DFT results

PBEsol ΔSCF on r2SCAN+rVV10 geometries run on AlN(101̄0) with 1 ML of OH on Al and 1 ML of H on N (1 ML = one per top-layer atom of that element), Si atom (bonded to 4 Cl, and to 2 O of the surface) of intact adsorbed SiCl4, adsorption density 1.08 nm⁻² (remark: not checked against measurements; the surface is metastable, as it has a lower form; at best metastable, as a reacted form is lower) finished: silicon 2p3/2 core-electron binding energy shift (ΔCEBE) from Si bonded to 4 Cl in gaseous SiCl₄ = -2.22 eV
r2SCAN ΔSCF on r2SCAN+rVV10 geometries run on OH-terminated α-cristobalite SiO₂(101) bearing 4.9 single Si–OH groups per square nanometer, Si atom (in C6H18ClInSbSi2; bonded to 3 C and Sb; one of 2 alike) of the adsorbed product of the step O-InCl2* + Sb(SiMe3)3 → O-InCl(Sb(SiMe3)2)* + SiMe3Cl (earlier: InCl3 monomer binds at O-H and loses Cl as HCl), adsorption density 0.61 nm⁻² (remark: not checked against measurements; the product may have lower forms; less sure, as electrons probably drifted into a level that the hole pulls down) finished: core-level Si 2p3/2 binding-energy shift (relative to Si bonded to 3 C and Sb in gaseous Sb(SiMe3)3) = 0.31 eV, final-state (screening) part of the Si 2p3/2 shift (relative to Si bonded to 3 C and Sb in gaseous Sb(SiMe3)3) = -0.51 eV
HSE06 ΔSCF on r2SCAN+rVV10 geometries run on hydroxylated MgO(111), with 13.1 bridging OH per nm², Si atom (bonded to 2 H and 2 Cl, and to O of the surface) of intact adsorbed SiH2Cl2, coverage 1.09 per nm² (remark: not checked against measurements; at best metastable, as a reacted form is lower; a bond of the surface opens) finished: Si 2p3/2 core-electron binding energy shift (ΔCEBE) from Si attached to 2 H and 2 Cl in an isolated SiH₂Cl₂ molecule = -3.95 eV
r2SCAN ΔSCF on r2SCAN+rVV10 geometries run on fluorinated wurtzite ZnO(10-10), with 11.9 F per nm², Si atom (bonded to N and 3 C) of intact adsorbed SiMe3(NMe2), coverage 0.75 per nm² (remark: not checked against measurements; the surface is metastable, as it has a lower form; a bond of the surface opens) finished: Si 2p3/2 CLS (reference: Si bonded to N and 3 C in SiMe3(NMe2) vapor) = 1.45 eV, Si 2p3/2 initial-state CLS relative to the Si bonded to N and 3 C in the free SiMe3(NMe2) molecule = 2.31 eV, ΔBE_final(Si 2p3/2) vs. Si bonded to N and 3 C in gas-phase SiMe3(NMe2) = -0.86 eV
HSE06 ΔSCF on r2SCAN+rVV10 geometries run on bare β-Si₃N₄ (0001) surface, Si atom (in C8H21N2Si; bonded to H and 2 N, and to N of the surface) of reacted SiH2(NEt2)2 (split into C8H21N2Si (on N and Si) and H (on Si)), adsorption density 0.67 nm⁻² (remark: not checked against measurements; the surface is metastable, as it has a lower form; other products may be lower) finished: ΔEB(Si 2p3/2) referenced to Si bonded to 2 H and 2 N in gas-phase SiH2(NEt2)2 = 1.41 eV
r2SCAN ΔSCF on r2SCAN+rVV10 geometries run on adsorbate-free W(110), Si atom (in SiH2; bonded to 2 H, and to 3 W of the surface) of reacted SiH3Cl (split into SiH3 (on W) and Cl (on W)), adsorption density 0.88 nm⁻² (remark: not checked against measurements; other products may be lower) finished: vacuum-referenced Si 2p3/2 BE shift (adsorbate-free substrate's work function added) from the gas-phase SiH₃Cl value for Si with bonds to 3 H and Cl = -3.37 eV, initial-state part of the Si 2p3/2 shift (relative to Si bonded to 3 H and Cl in gaseous SiH3Cl, after adding the adsorbate-free surface's work function) = 0.20 eV, final-state (screening) part of the Si 2p3/2 shift (relative to Si bonded to 3 H and Cl in gaseous SiH3Cl, after adding the adsorbate-free surface's work function) = -3.57 eV
r2SCAN ΔSCF on r2SCAN+rVV10 geometries run on ZrO₂(1̄11) (monoclinic, clean surface), Si atom (bonded to H and 3 C) of intact adsorbed SiHMe3, adsorption density 0.75 nm⁻² (remark: not checked against measurements; at best metastable, as a reacted form is lower) finished: core-level Si 2p3/2 binding-energy shift (relative to Si bonded to H and 3 C in gaseous SiHMe3) = -0.07 eV, initial-state part of the Si 2p3/2 shift (relative to Si bonded to H and 3 C in gaseous SiHMe3) = 1.21 eV, final-state (screening) part of the Si 2p3/2 shift (relative to Si bonded to H and 3 C in gaseous SiHMe3) = -1.28 eV
RPBE ΔSCF on r2SCAN+rVV10 geometries run on adsorbate-free Mo(110), Si atom (in SiH2; bonded to 2 H, and to 4 Mo of the surface) of reacted SiH3Cl (split into SiH2 (on Mo), H (on Mo) and Cl (on Mo)), adsorption density 0.89 nm⁻² (remark: not checked against measurements; other products may be lower) finished: vacuum-referenced Si 2p3/2 BE shift (adsorbate-free substrate's work function added) from the gas-phase SiH₃Cl value for Si with bonds to 3 H and Cl = -4.32 eV
PBEsol ΔSCF on r2SCAN+rVV10 geometries run on clean (100) surface of TiN, Si atom (in H2ISi; bonded to 2 H and I, and to Ti of the surface) of the adsorbed product of the step SiH2I2 → SiH2I* + I*, adsorption density 0.86 nm⁻² (remark: not checked against measurements; the program warned about the relaxation's electronic state; the product may have lower forms) finished: EB(Si 2p3/2) + Φ(adsorbate-free surface) − EB(Si 2p3/2, Si bonded to 2 H and 2 I in SiH₂I₂ gas) = -4.89 eV